Compound  Symmetry  Theory  Remark  Mean electronic relative permittivity  Long-wavelength refractive index (mean over directions)
TeSe2  P41212  DFT (LDA)  doubtful  18.89  4.347